formula & symmetry & case & theory & result \\
\hline
Cu6SnO3 & R-3 & (2-1-13) surface & r²SCAN & surface energy 1.09 J/m2 \\
PbCu2MgSnTe4 & No. 8 & - & r2SCAN+rVV10 & mass per unit volume 6.60 g/cm³; atomisation energy per atom 3.30 eV atom⁻¹ \\